Q: What does transition-state theory on optB88-vdW//r2SCAN+rVV10 give for MoO2Cl2 adsorbed on a full inhibitor layer of acetylacetone (enol) (bound by Hacac → C5H7O2* + ½ H2; 3.4 per nm²) on bare TiN(100) (1.78 nm² cell) (remark: not checked against measurements; the adsorbed precursor is ionized, so this holds only at about one per cell; with estimated vibrations)?
A: The Arrhenius activation energy of molecular desorption (400 °C) is 0.92 eV, the log10 of the rate constant of molecular desorption in s⁻¹ (250 °C) is 7.5, the log10 of the rate constant of molecular desorption in s⁻¹ (400 °C) is 9.5 and the log10 of the rate constant of molecular desorption in s⁻¹ (550 °C) is 10.8.

Q: What does RPBE//rev-vdW-DF2 give for SiH3Cl adsorbed on Si-terminated TaSi2(10-12) (remark: the same calculation in rev-vdW-DF2 missed its lab check)?
A: The adsorption energy (negative if bound) is -0.19 eV and the formation energy (against SiH4(g), HCl(g) and H2(g)) is -0.87 eV.

Task: estimate the transition-state theory on r2SCAN+rVV10 result for MoO2Cl2 adsorbed on a full inhibitor layer of ethanol (bound by EtOH + OH* → C2H5O* + H2O; 4.1 per nm²), less one molecule per cell, on amorphous TiO2 with 4.1 OH per nm² (1.46 nm² cell, gas at 10 Pa) (remark: not checked against measurements; one patch of a glass that a learned potential made; with estimated vibrations).
Answer: log10 of the equilibrium fractional coverage by the intact molecule, ignoring reactions (400 °C) -2.7

Task: estimate the PBE0-D3(BJ)//ωB97X-D3(BJ) result for the gas-phase dissociative ionization e⁻ + BMe2(NEt2) → BMe2⁺ + NEt2 + 2 e⁻ (remark: not checked against measurements).
Answer: thermochemical threshold energy at 0 K 11.13 eV

Q: What does r2SCAN+rVV10 give for the reaction [C6H5S]* + MoCl5 → Cl* + [C6H5S]MoCl4 at a full inhibitor layer of benzenethiol (bound by PhSH + OH* → C6H5S* + H2O; 2.7 per nm²), less one molecule per cell, on amorphous Al2O3 surface with an OH density of 7.2 nm⁻² (A = 1.11 nm² per cell) (remark: not checked against measurements; an unconfirmed saddle; one patch of a glass that a learned potential made; the slab has a lower form)?
A: The transition-state energy (relative to the separated reactants) is -1.13 eV and the activation barrier (from the adsorbed state) is 0.56 eV.

Task: estimate the scalar-relativistic PBE0 result for an isolated pair of neutral Br atoms (lowest electronic state found, relative to the separate atoms) (remark: not checked against measurements).
Answer: interaction energy (1.3 Å apart) 43.36 eV, interaction energy (1.4 Å apart) 27.35 eV, interaction energy (1.5 Å apart) 16.62 eV, interaction energy (1.6 Å apart) 9.483 eV, interaction energy (1.8 Å apart) 1.765 eV and interaction energy (2 Å apart) -1.286 eV

Task: estimate the HSE06 (relaxed in HSE06) result for the F_O defect in a-In-Ga-O (In/Ga = 2/1) (O site originally coordinated by two Ga (1.92, 1.94 Å) and one In (2.06 Å), Fermi level at the CBM, referenced to ½F2 and ½O2) (remark: a learned potential made the glass; not checked against measurements; one site in one model; includes a lasting rearrangement of the glass; the glass itself moved as HSE06 relaxed it).
Answer: formation energy (charge +1) -1.63 eV

Q: What does DFT (PBEsol) give for substitutional Au on the Cu site at the 1/2⟨110⟩ edge dislocation in Cu (Fm-3m) (dislocation with b = 1/2⟨110⟩ lying along ⟨112⟩ in the (111) slip plane, defect–image distance 8.7 Å along the line) (remark: the same calculation in r2SCAN missed its lab check)?
A: The binding energy to the dislocation (positive if they attract) is 0.27 eV.

Task: estimate the TASK on r2SCAN+rVV10 geometries result for a short-circuited Mo(001)/Hf0.5Zr0.5O2(001)/Mo(001) capacitor with the film in the ferroelectric Pca2_1 phase (single-domain cation-ordered film of 8 cation layers, sharp interfaces, bcc Mo electrodes strained to the film lattice, P relative to cubic fluorite) (remark: the same calculation in r2SCAN+rVV10 missed its lab check; the electrode is strained by up to 5.6%; includes any change in the interface's bonding).
Answer: change in the electron barrier on polarization switching (pointing away from the electrode minus toward it) -0.33 eV

Q: What does r2SCAN+rVV10 give for the polar Pca2₁ phase of ZrO2 with 6.25 cat.% Lu and 6.25 cat.% Ta (zero stress, single Zr28Lu2Ta2O64 SQS cell, homogeneous polarization switching with polar and spacer layers interchanged) (remark: this method missed its lab check; another path to the same state is lower; real films switch at far lower fields)?
A: The intrinsic coercive field from the path's steepest slope (forward) is 14.4 MV/cm and the intrinsic coercive field from the path's steepest slope (backward) is 14.7 MV/cm.

Task: estimate the r2SCAN+rVV10 result for single-layer SnSe with the SnS-type structure (biaxial strain: +4%, polarization reversal: uniform, lattice: fixed) (remark: not checked against measurements).
Answer: switching barrier 122.72 meV per 4-atom cell

Task: estimate the r2SCAN meta-GGA result for interstitial Bi in amorphous Pd78Cu6Si16 (relaxation started from the biggest holes in the network, averaged over sites) (remark: this method missed its lab check; a learned potential made the glass; single hops understate the barrier to diffusion).
Answer: barrier of the easiest single hop 0.98 eV

Q: What does ωB97X-D3(BJ) give for gaseous RuH(PF3)4⁻ (singlet, anion of: hydridotetrakis(trifluorophosphine)ruthenium)?
A: The zero-point energy is 1.346 eV.

Q: What does r2SCAN+rVV10 give for a 60°-aligned MoS2 (bottom)/WS2 (top) heterobilayer with stacking order AbA-CbC (registry given from bottom to top, anions as capital letters, strained to the same lattice parameter, out-of-plane external E-field D/ε0, upward taken as positive, nuclei clamped) (remark: not checked against measurements)?
A: The theoretical band gap at -2 V/nm is 1.391 eV, the theoretical band gap at -1 V/nm is 1.331 eV, the theoretical band gap at -0.4 V/nm is 1.290 eV, the theoretical band gap at 0 V/nm is 1.261 eV, the theoretical band gap at 0.4 V/nm is 1.231 eV and the theoretical band gap at 1 V/nm is 1.183 eV.

Task: estimate the ωB97M-V/SMD//B3LYP-D4 result for the aqueous cleavage of the Hf-N bond of Hf(NH2)3-NHHf(NH2)3 (a cluster model of a nitrogen-rich nitride of Hf) by HF (3 additional explicit water molecules, 1 M etchant, pathway in which the metal first binds the incoming group) (remark: this method missed its lab check; the metal has fewer neighbors than in many solids, so may react far more easily than its film; the metal may hold too few waters; ωB97M-V's barriers on metals are below measured ones; forms with a further bridge, which can be much lower, were left out).
Answer: gas-phase electronic part of the Gibbs energy barrier at 25 °C 96.8 kJ/mol, continuum solvation part of the Gibbs energy barrier at 25 °C -46.3 kJ/mol, zero-point part of the Gibbs energy barrier at 25 °C -2.4 kJ/mol, thermal enthalpy part of the Gibbs energy barrier at 25 °C -0.8 kJ/mol and entropic (-TΔS) part of the Gibbs energy barrier at 25 °C 1.0 kJ/mol

Task: estimate the DFT (PBEsol) result for the band of the bend of SH bonded to Hf (mixed with the torsion of OH bonded to Si; one mode per cell) at the reacting site after the step O-HfCl3* + H2S → O-HfCl2(SH)* + HCl (earlier: HfCl4 binds at O-H and loses Cl as HCl) on hydroxylated (101) face of α-cristobalite SiO2 with 4.9 OH nm⁻² present as single silanols (in-plane cell area of 1.6 nm²) (remark: such values missed their lab check in r2SCAN+rVV10; the product may have lower forms).
Answer: harmonic wavenumber 567 cm-1